{"formula": "an O vacancy near the interface of amorphous HfO2 on amorphous In2O3", "case": "1.0 Å into the amorphous HfO2 from interface 1, at a site bonded to 3 Hf + 1 In", "xc": "r2SCAN meta-GGA", "remark": "one site in one model; shallow levels aren't counted; a lower structure may be missing", "charge state stable throughout the band gap of amorphous In2O3 [e]": 2}